DFT results

Calculations on the reaction Ta((CH3)3CN)(N(CH3)2)3(NH2)* → Ta((CH3)3CN)(N(CH3)2)2(NH2)* + N(CH3)2* on N-terminated ε-TaN(10-11) with RPBE//rev-vdW-DF2 (remark: this method puts whole depositions too far uphill) yield a ΔEr (each adsorbed species calculated separately) of -1.02 eV.

With DFT (r2SCAN), we obtain for a Zn atom (bonded to 4 O at 1.94 to 2.01 Å) in a-InGaZnO4 obtained at a quenching rate of 3 K ps⁻¹ (defect-free, quenched sample 4) (remark: such values missed their lab check; a learned potential made the glass) a ⁶⁷Zn quadrupole coupling constant (C_Q) of 17.6 MHz and an EFG asymmetry parameter η of 0.74.

Calculations on the reaction Ru(Me-amd)2(CO)2* → Ru(CH3NC(CH3)NCH2)(Me-amd)(CO)2* + H* on Ru(0001) precovered with 5.0 O per nm² (1.59 nm² cell, Me-amd: N,N'-dimethylacetamidinate) with harmonic transition-state theory on RPBE//rev-vdW-DF2 (remark: may be too fast, as any rise to the separated fragments isn't counted; the reactant is unbound in this method, so this means little) yield a log10 k_fwd (s⁻¹) at 200 °C of 6.5, a log10 k_fwd (s⁻¹) at 300 °C of 7.7 and a log10 k_fwd (s⁻¹) at 400 °C of 8.5.

With one-shot HSE06 on r2SCAN+rVV10 orbitals and geometries, we obtain for a slab model of the orthorhombic Pca21 Hf0.5Zr0.5O2 (001) surface (free-standing, 6 cation layers) (polar axis c, Hf and Zr in alternate planes, bare, faces named by its polarization as cut) (remark: not checked against measurements; the film left that phase as it relaxed, and what it became depends on the search; the k-mesh can miss a band edge) a surface ionization energy at the positive end of the polarization of 8.07 eV, a VBM depth below the vacuum level of the negative polar face of 8.12 eV, an electron affinity χ of the positively poled surface of 2.79 eV, an electron affinity (negative polarization face) of 2.84 eV and a calculated VBM–CBM gap (counting any surface states) of 5.28 eV.

Calculations on a single N-for-O substitution in an amorphous oxide with cation composition In:Ga:Zn = 1:2:1 (at an O site originally bonded to Ga at 1.84 Å, Ga at 1.87 Å, Zn at 2.33 Å) with hybrid DFT (HSE06) (remark: a learned potential made the glass; not checked against measurements, and a related check on crystals missed; one site in one model) yield an O vacancy filling energy relative to ½N2 (q = 0 empty, q = -1 filled, EF at the CBM, negative if exothermic) of 0.39 eV and an O vacancy filling energy relative to ½N2 (q = +2 empty, q = -1 filled, EF at the CBM, negative if exothermic) of 0.26 eV.

With DFT (PBEsol), we obtain for a single Zr adatom on the Al/Zr-terminated surface of the CrB-type ZrAl(111) slab (ideal cut, lowest-energy termination) (remark: the same calculation in r2SCAN missed its lab check on pure metals' adatoms; uses lower magnetic states in which it wasn't relaxed) a migration energy barrier in the [10-1] direction of 0.55 eV, a ΔEf + ΔEm for diffusive transport along [10-1], stoichiometric crystal at 300 °C of 1.73 eV, a migration barrier across [10-1] of 1.35 eV and an activation energy for diffusion perpendicular to [10-1] (formation + migration), stoichiometric crystal at 300 °C of 2.53 eV.

With HSE06 on r2SCAN geometries, we obtain for an O atom (bonded to 2 In and 2 Zn at 1.90 to 2.18 Å) in amorphous mixed oxide of indium, gallium and zinc in the atomic proportions 3:1:2 (defect-free, quenched sample 6) (remark: such values missed their lab check; a learned potential made the glass; the sign means little, as η is near 1) a ¹⁷O quadrupolar coupling constant C_Q of -2.32 MHz.

With hybrid DFT (HSE06), we obtain for substitutional Ni on the Si site in 4H-silicon carbide in P63mc, hexagonal (4H polytype, charge 0, spin 1, on the hexagonal site of Si, about Cs symmetry, nucleus: C with 4 Si at 1.88 to 1.89 Å, 4.74 Å from the atom with the most spin, mean of 2 alike) an isotropic HFCC for ¹³C of 4.98 MHz, a ¹³C anisotropic hyperfine parameter b (A∥ = a + 2b) of 1.14 MHz, a Voronoi spin population of the atom of 0.018 electrons, a s contribution to the site's PAW-sphere spin magnetisation of 0.002 electrons and a spin-up minus spin-down p occupation in the atom's PAW sphere of 0.011 electrons.

Calculations on CF3C⁻ formation from gaseous CF3CN by electron-induced ion-pair dissociation with loss of N⁺ (parent molecule: trifluoroacetonitrile) with PBE0-D3(BJ)//ωB97X-D3(BJ) (remark: not checked against measurements) yield a thermodynamic threshold (T = 0 K) of 21.26 eV.

With r2SCAN+rVV10, we obtain for In adatom on free-standing 1H-MoS2 monolayer with a MoS_3 vacancy cut from the upper face, one Mo removed with three of its S neighbours (at the transition state for passing through) a z − z_mid, with z_mid the mid-plane of the sheet of -0.50 Å, a Bader charge of In of 0.80 e, a Hirshfeld spin moment of In of 0.05 μ_B, a net magnetic moment (spin) of 1 μ_B, a closest In–S distance of 2.46 Å and a closest In–Mo distance of 2.81 Å.

With ωB97M-V with measured sublimation enthalpies, we obtain for the reaction Mo(PhEt)2(g) + 16 H2O(g) → Mo(s) + 16 CO(g) + 26 H2(g) (PhEt: ethylbenzene) (remark: this method missed its lab check) a reaction enthalpy at 298 K of 19.91 eV.

Calculations on [MoO4]²⁻(aq) + C3H6O3(aq) ⇌ [MoO3(C3H4O3)]²⁻(aq) + H2O (ligand, in any protonation state: L-lactate) with LC-ωPBE-D3(BJ)/SMD//B3LYP-D4 with no outer waters (remark: not checked against measurements, and ωB97M-V/SMD's mean absolute error on binding constants is 8.1 log units) yield a log K value for the reaction at 25 °C of 6.3.

With hybrid DFT (HSE06), we obtain for the hydrogen adatom defect on an unsupported buckled honeycomb arsenic monolayer (remark: not checked against measurements) a neutral defect formation energy referenced to H2 gas of 1.11 eV.

Calculations on gaseous InCl2 with PBE0-D3(BJ) yield a μ of 2.57 D, an orbital energy of the HOMO of -7.11 eV, a calculated HOMO/LUMO gap, ΔEH-L of 2.65 eV, a zero-point vibrational energy of 4.5 kJ mol⁻¹, a standard absolute molar entropy, 298 K of 312 J/(mol K) and a strongest IR band position (harmonic) of 349 cm^-1.

Calculations on the Al_Si defect 2.5 Å beneath the Ni/Si-terminated (111) surface of NiSi (axes b < a < c) with rev-vdW-DF2 (remark: this method missed its lab check on pure metals) yield a formation energy of substitutional Al on the Si site (referenced to the elemental solids) of -0.05 eV and a ΔE_seg (this site minus the equivalent site at 4.9 Å depth) of 0.05 eV.

Calculations on H3PO4-assisted hydrolysis of the Si–O bond in the silicon oxynitride cluster model SiF3-OSi(NH2)3 in aqueous solution (3 further explicit waters, etchant at 1 mol/L, associative path) with r2SCAN-D4/SMD//B3LYP-D4 (remark: this method missed its lab check) yield a free energy of activation ΔG_act (25 °C, max. rise from reactants or any prior minimum) of 31.8 kJ mol⁻¹ and a log10 k (Eyring, per bond, k in s⁻¹, 25 °C, 1 M etchant) of 7.2.

With ωB97M-V/SMD//B3LYP-D4, we obtain for the second transition state in the aqueous cleavage of the Si-Si bond of Si(OH)3-SiH3 (a cluster model of silicon) by HF (4 further explicit waters, etchant at 1 mol/L, associative path; at this point: Si-Si breaks) a Wiberg bond index of the Si–Si bond to the leaving group of 0.19, an intrinsic atomic orbital (IAO) charge on the Si center of 1.94 e and a charge of the departing Si atom in the intrinsic atomic orbital basis of -0.27 e.

With optB88-vdW//rev-vdW-DF2, we obtain for the reaction Al(CH3)* + H* → Al* + CH4* on Al-terminated Al3Ti(110) (remark: the same calculation in rev-vdW-DF2 missed its lab check; a lower path, on which other bonds change too, may exist) an Ea relative to separately adsorbed reactants of 1.88 eV.

Calculations on the reaction I* + H* → HI(g) (recombinative desorption) at the two atoms of one dimer (Si-I and Si-H) on clean Si(001)-(2×1) apart from the reaction site (2.36 nm² cell) with HSE06-D3(BJ)//r2SCAN+rVV10 (remark: not checked against measurements) yield a ΔE to the non-interacting products (reaction energy) of 3.09 eV.

Calculations on gaseous MoH2Cl2 (name: dichlorodihydridomolybdenum) with binary-encounter-Bethe (BEB) theory on Hartree-Fock orbitals with an ωB97M-V threshold (remark: not checked against measurements; Hartree-Fock's electronic state may differ from DFT's) yield a Maxwellian EII rate coefficient at kT_e = 2 eV of 1.9e-16 m³/s, a Maxwellian EII rate coefficient at kT_e = 3 eV of 1.8e-15 m³/s, a Maxwellian EII rate coefficient at kT_e = 5 eV of 1.4e-14 m³/s and a Maxwellian EII rate coefficient at kT_e = 10 eV of 7.6e-14 m³/s.

Calculations on F⁻ attack on a SiF3-SnH3 cluster representing SiGeSn with Si–Sn bond rupture in aqueous medium (3 further explicit waters, etchant at 1 mol/L, associative path) with PBE0-D3(BJ)/SMD//B3LYP-D4 (remark: this method missed its lab check; the change with temperature is unreliable; rough, as its top isn't a saddle) yield a log10 k (Eyring, per bond, k in s⁻¹, 80 °C, 1 M etchant) of 6.8.

With PBE0-D3(BJ) on r2SCAN+rVV10 geometries, we obtain for the reaction P-O + H2 → P-H + H-O of one molecule with one P-O bond in PSG with a cation fraction P/(P + Si) of 1/9 (model Si32P4O74) (lowest found in a search over such bonds) (remark: barely checked against measurements; the glass is a bond-switching model; probably about 0.2 eV too low, to judge by coupled cluster on molecules; a higher saddle may lie on the way; the H passes by way of another atom) a barrier height ΔE‡ relative to the infinitely separated molecule and glass of 2.03 eV.

Calculations on substitutional Mo on the Al site in aluminum nitride with DD-RSH-CAM yield a most positive stable charge of 3 e and a lowest stable charge state of -2 e.

With PBE0-D3(BJ)/SMD//B3LYP-D4, we obtain for the aqueous cleavage of the Si-O bond of SiH2(OSiH3)-OSiH3 (a cluster model of hydrogen silsesquioxane) by water (helped by H3PO4) (3 further explicit waters, etchant at 1 mol/L, associative path) (remark: this method missed its lab check; the change with temperature is unreliable) a log10 k (Eyring, per bond, k in s⁻¹, 80 °C, 1 M etchant) of 0.7 and a log10 k (Eyring, per bond, k in s⁻¹, 160 °C, 1 M etchant) of 1.0.